crystal & space group & case & functional & remark & result & measured \\
\hline
Au-Ag compound Au₈Ag & #139 & [110] axis strained uniaxially by -0.5% & PBEsol & - & cell volume per atom 17 Å^3/atom & - \\
Zr3S2Se4 & P3m1 & - & r2SCAN+D3(BJ) & - & cell volume per atom 25 Å^3/atom & - \\
KAgPbSe₂ (potassium silver lead selenide) & #13 & - & PBEsol & - & cell volume per atom 31 Å^3/atom & - \\
LiInGa₄Se₈ (lithium indium gallium selenide) & #111 & - & BLYP & - & cell volume per atom 28 Å^3/atom & - \\
Ca₂N₂S & #15 & at 4 gigapascals & SevenNet-0 (machine-learned potential) & doubtful & cell volume per atom 17 Å^3/atom & - \\
CsNa₂Sb (cesium sodium antimonide) & #225 & - & r2SCAN & - & average electron effective mass 0.31 m_0 & - \\
Ca₃Al₃Sn₂NbO₁₄ & #150 & - & revTPSS & - & average electron effective mass 0.50 m_0 & - \\
Ta4V3 & P6/mmm & - & r2SCAN & - & unit-cell edge length a 4.968 angstrom; lattice parameter c 5.293 angstrom; mass per unit volume 12.87 g/cm^3; average distance from each atom to its closest neighbor 2.619 angstrom & - \\
Sn₆Te₅Se & #12 & - & PBEsol & - & polycrystalline shear modulus in the Voigt-Reuss-Hill approximation 29.37 GPa; E_Hill 73.18 GPa; Poisson's ratio (Hill) 0.246; longitudinal acoustic velocity (polycrystalline average) 3.652 km s⁻¹; polycrystalline transverse sound velocity 2.120 km s⁻¹; Debye temperature from elastic constants 224.8 K & - \\
cobalt sulfarsenide & #198 & - & LDA & - & computed energy gap 0.9 eV & CoAsS (cobaltite, Pca21): band gap 0.5 eV \\
Zn₂AlPN₄ & #82 & - & RS-DDH & - & computed energy gap 4.7 eV & - \\
Fe-Co-Ni-Ir compound Fe₂CoNi₂Ir₇ & #35 & - & LDA & - & electronic DOS in a window of about ±0.4 eV centered on the Fermi energy 1.243 states/eV per atom; spin polarization near the Fermi level 1.30 %; largest on-site spin moment 2.166 μ_B & - \\